DFT results

Formula  Symmetry  System  Method  net spin magnetic moment per cell [μ_B]  Maximum local spin moment [μ_B]
scandium vanadate  P2/c  neutral vanadium vacancy (Vac_V), 48-atom cell  r2SCAN  5  1.291